Simulation summary

reaction AlHI(a) → AlI(a) + H(a) on Al-terminated γ-TiAl(110) by optB88-vdW//rev-vdW-DF2 (remark: the same calculation in rev-vdW-DF2 missed its lab check; no saddle, as the path falls straight to the products) -> proposed-path barrier height above the adsorbed initial state 0.15 eV
hexacoordinate site on the (01-12) face of GaF3, reaction Ga* + 3 F* + C2H6(g) → Ga vacancy + GaF2(C2H5)(g) + HF(g) at a top Ga atom (originally bonded to 6 F), 2.01 nm² cell by ωB97M-V//r2SCAN+rVV10 (remark: r2SCAN+rVV10 missed its lab check on which materials etch) -> energy of the overall reaction per atom removed 4.92 eV
cubic Al2Pt (Fm-3m, cubic), freestanding (100) thin film (t = 3.15 nm), 21 atomic layers, both faces Al-terminated, 300 K, current along [001] by PBEsol on rescaled r2SCAN geometries (remark: not checked against measurements) -> ballistic conductance per unit width 31.6 G₀/nm, conductance per unit cross-section in the ballistic limit 0.779 ×10¹⁵ S/m², ballistic G/A as a fraction of the bulk value 0.844, bulk-normalized conductivity (CRTA, same τ as bulk) 0.758
Mo(110) with one threefold-site O atom per two top-layer Mo atoms (2×1 periodicity), surface O atom (bonded to 3 Mo, and to Hf of the adsorbate; 0.2 Å above the adsorbate-free surface's top heavy atom) beside intact adsorbed HfCp2Cl2, coverage 0.89 per nm² by r2SCAN on r2SCAN+rVV10 geometries -> ground-state partial charge on O from Bader analysis -1.22 e, q_Bader(O) with the core hole (hole charge included) -0.82 e
cubic Al (Fm-3m, cubic), P bound to a monovacancy, P next to 12 Al, including the vacancy's formation, P taken from P2 gas by DFT-r2SCAN (remark: not checked against measurements) -> E_sol (no ZPE) -0.26 eV, dissolution energy including zero-point vibrational energy -0.28 eV
bare C54-TiSi2(001), C atom (bonded to H and C, and to Si and Ti of the surface; one of 2 alike) of intact adsorbed C2H2, coverage 0.64 per nm² by RPBE ΔSCF on r2SCAN+rVV10 geometries (remark: its lab check passed, but had no case like this; the thin slab distorts; the surface is metastable, as it has a lower form) -> EB(C 1s) (EF = 0, calibrated to one experimental line) 283.08 eV
outward diffusion of F at the Si/Ti-terminated Ti5Si3(0001) surface, the most weakly bound atom of an adsorbed layer of 10.4 F atoms/nm² (5 per cell), with the others left on the surface, from its most stable site up to 2.15 Å deep to that on the surface by rev-vdW-DF2 (remark: not checked against measurements) -> overall activation energy (no ZPE) 2.42 eV, ZPE correction to Ea -0.01 eV, ν0(300 °C) 5e+12 s⁻¹
silylation channel of the gas-phase BBr3 + SiHCl3 reaction leading to BBr2SiCl3 + HBr by PW6B95-D3(BJ)//ωB97X-D3(BJ) (remark: not checked against measurements) -> enthalpic barrier at 298 K from infinitely separated reactants along the singlet reaction path 148.6 kJ/mol